First-principles data

Task: estimate the PBEsol on HSE06 geometries result for the Sn$_\text{Hf}$-Li$_\text{i}$ associate in monoclinic hafnia (charge 0, spin 1/2, about C1 symmetry, nucleus: O with 2 Hf at 2.03 to 2.13 Å, 1 Sn at 2.14 Å and 1 Li at 2.22 Å, 2.14 Å from the atom with the most spin) (remark: this charge is never the stable one; the sign means little, as η is near 1).
Answer: ¹⁷O quadrupolar coupling constant C$_{Q}$ 1.74 MHz

Q: What does r2SCAN on HSE06 geometries give for Hf on Al's site next to interstitial H in theta-Al2O3 [C2/m] (charge -1, spin 1/2, on the Al site with 6 O at a mean 1.93 Å, about Cs symmetry, nucleus: O with 3 Al at 1.79 Å, 3.27 Å from the atom with the most spin)?
A: The ¹⁷O quadrupolar coupling constant C$_{Q}$ is 2.81 MHz and the net unpaired spin inside the atomic Voronoi polyhedron is 0.011 electrons.